Simulation summary

PBEsol on r2SCAN+rVV10 geometries predicts that Mg dopant on the Hf site at the 180° (100) domain wall in orthorhombic Pca2_1 HfO2 (with the tetragonal pattern kept and the polar layers in register, charge -2, defect at (0, 0, 0) of the non-polar parent's cell, one defect per 51 Å² of wall, wall moving with oxygen staying in its cation tetrahedron) (remark: not checked against measurements; depends on the cell's width) has an activation energy for motion of an equal area of pristine domain wall of 0.321 eV.
PBEsol on r2SCAN+rVV10 geometries predicts that Sn on the Zn site at the 180° domain boundary on the (21-30) plane in wurtzite ZnO (an IDB* with a kink every 2½ cells, whose step moves those kinks, charge +2, one defect per 89 Å² of wall) (remark: not checked against measurements) has an activation energy for motion of an equal area of pristine domain wall of 0.482 eV.